aqueous reaction H5FO9Si6 (SMILES F[Si]12O[SiH]3O[SiH]4O[SiH](O3)O[SiH](O[SiH](O4)O1)O2) + H3PO4 → H8FO13PSi6 (SMILES O=P(O)(O)O[Si]1(F)O[SiH]2O[SiH]3O[SiH](O)O[SiH](O3)O[SiH](O2)O1), undissociated solutes at 1 mol L⁻¹ in pure water, no explicit solvent molecules by r2SCAN-D4/SMD//B3LYP-D4 (remark: checked against only a few measurements) -> ΔrG(25 °C) 20.0 kJ mol⁻¹
aqueous-phase reaction CH3C(O)OOH + SiF3(Ge(SiH3)3) -> CH3COOH + SiF3(OGe(SiH3)3), undissociated solutes at 1 mol L⁻¹ in pure water, no explicit solvent molecules by r2SCAN-D4/SMD//B3LYP-D4 (remark: checked against only a few measurements) -> ΔrG(25 °C) -429.8 kJ mol⁻¹
the aqueous reaction CH3COOH + Si(OH)3(N(SiH3)2) → Si(OH)3(OC(O)(CH3)) + SiH3(NHSiH3), undissociated molecules at 1 mol/L in pure water, no explicit solvent by ωB97M-V/C-PCM//B3LYP-D4 (remark: checked against only a few measurements) -> ΔrG(25 °C) -18.8 kJ mol⁻¹
conversion of SiF2(CH3)(OSiH3) and HF to SiF3(CH3) and SiH3(OH) in an aqueous medium, undissociated solutes at 1 mol L⁻¹ in pure water, no explicit solvent molecules by r2SCAN-D4/SMD//B3LYP-D4 (remark: checked against only a few measurements; the continuum hydrates HF too weakly) -> ΔrG(25 °C) -25.9 kJ mol⁻¹
aqueous reaction Si(CH3)2(OSiH3)(CH=CH2) + H3PO4 → Si(CH3)2(CH=CH2)(OP(O)(OH)2) + SiH3(OH), undissociated solutes at 1 mol L⁻¹ in pure water, no explicit solvent molecules by DLPNO-CCSD(T)/CBS//B3LYP-D4 plus ωB97M-V/SMD solvation (remark: checked against only a few measurements) -> ΔrG(25 °C) 1.5 kJ mol⁻¹
aqueous-phase process Si(OH)2(CH3)(OSiH3) + H3PO4 → CH4 + Si(OH)2(OSiH3)(OP(O)(OH)2), undissociated solutes at 1 mol L⁻¹ in pure water, no explicit solvent molecules by r2SCAN-D4/SMD//B3LYP-D4 (remark: checked against only a few measurements) -> ΔrG(25 °C) -93.6 kJ mol⁻¹
conversion of HF and Ge(OH)(GeH3)2(OGeH3) to GeH3(OH) and GeF(OH)(GeH3)2 in an aqueous medium, undissociated solutes at 1 mol L⁻¹ in pure water, no explicit solvent molecules by r2SCAN-D4/SMD//B3LYP-D4 (remark: checked against only a few measurements; the continuum hydrates HF too weakly) -> ΔrG(25 °C) -39.5 kJ mol⁻¹
conversion of HOCl and GeH2(OH)(SiH3) to HCl and GeH2(OH)(OSiH3) in an aqueous medium, undissociated solutes at 1 mol L⁻¹ in pure water, no explicit solvent molecules by ωB97M-V/C-PCM//B3LYP-D4 (remark: checked against only a few measurements) -> ΔrG(25 °C) -367.1 kJ mol⁻¹
aqueous reaction NH2OH + H14Si9 (SMILES [SiH2]1[SiH]2[SiH2][SiH]3[SiH2][SiH]1[SiH2][SiH]3[SiH2]2) → H15NOSi9 (SMILES NO[Si]12[SiH2][SiH]3[SiH2][SiH]([SiH2][SiH]1[SiH2]3)[SiH2]2) + H2, undissociated solutes at 1 mol L⁻¹ in pure water, no explicit solvent molecules by PBE0-D3(BJ)/SMD//B3LYP-D4 (remark: checked against only a few measurements) -> ΔrG(25 °C) -22.5 kJ mol⁻¹
conversion of H2O2 and Se(GeH3)(GeH2OH) to H2O and Se(GeH3)(OGeH2OH) in an aqueous medium, undissociated solutes at 1 mol L⁻¹ in pure water, no explicit solvent molecules by DLPNO-CCSD(T)/CBS//B3LYP-D4 plus ωB97M-V/SMD solvation (remark: checked against only a few measurements) -> ΔrG(25 °C) -194.6 kJ mol⁻¹
conversion of HOCl and Si(OH)2(SiH3)2 to HCl and Si(OH)2(SiH3)(OSiH3) in an aqueous medium, undissociated solutes at 1 mol L⁻¹ in pure water, no explicit solvent molecules by DLPNO-CCSD(T)/CBS//B3LYP-D4 plus ωB97M-V/SMD solvation (remark: checked against only a few measurements) -> ΔrG(25 °C) -465.5 kJ mol⁻¹
the aqueous reaction HCl + ZrF3(NH2) → NH3 + ZrF3Cl, undissociated molecules at 1 mol/L in pure water, no explicit solvent by PBE0-D3(BJ)/SMD//B3LYP-D4 (remark: checked against only a few measurements) -> ΔrG(25 °C) -87.0 kJ mol⁻¹
conversion of HCl and Ge(OH)(SiH3)3 to H2O and GeCl(SiH3)3 in an aqueous medium, undissociated solutes at 1 mol L⁻¹ in pure water, no explicit solvent molecules by LC-ωPBE-D3(BJ)/SMD//B3LYP-D4 (remark: checked against only a few measurements) -> ΔrG(25 °C) -60.7 kJ mol⁻¹
reaction HF + Ga(NH2)2(NH3)(NHGa(NH2)2(NH3)) → GaF(NH2)2(NH3) + Ga(NH2)3(NH3) in aqueous solution, undissociated solutes at 1 mol L⁻¹ in pure water, no explicit solvent molecules by LC-ωPBE-D3(BJ)/SMD//B3LYP-D4 (remark: checked against only a few measurements; the continuum hydrates HF too weakly) -> ΔrG(25 °C) -71.4 kJ mol⁻¹
aqueous reaction H2O + H16GeO2Si9 (SMILES [OH][Ge]1([OH])[SiH]2[SiH2][SiH]3[SiH2][SiH]([SiH2]2)[SiH2][SiH]1[SiH2]3) → H18GeO3Si9 (SMILES [OH][Ge]([OH])([OH])[SiH]1[SiH2][SiH]2[SiH2][SiH2][SiH2][SiH]([SiH2]2)[SiH2]1), undissociated solutes at 1 mol L⁻¹ in pure water, no explicit solvent molecules by PBE0-D3(BJ)/SMD//B3LYP-D4 (remark: checked against only a few measurements) -> ΔrG(25 °C) 17.7 kJ mol⁻¹
conversion of H2O2 and Si(OH)3(SiH2F) to H2O and Si(OH)3(OSiH2F) in an aqueous medium, undissociated solutes at 1 mol L⁻¹ in pure water, no explicit solvent molecules by ωB97M-V/C-PCM//B3LYP-D4 (remark: checked against only a few measurements) -> ΔrG(25 °C) -584.1 kJ mol⁻¹
reaction HF + Hf(OH)3(OHfF2(OH)) → HfF3(OH) + Hf(OH)4 in aqueous solution, undissociated solutes at 1 mol L⁻¹ in pure water, no explicit solvent molecules by PBE0-D3(BJ)/SMD//B3LYP-D4 (remark: checked against only a few measurements; the continuum hydrates HF too weakly) -> ΔrG(25 °C) -39.4 kJ mol⁻¹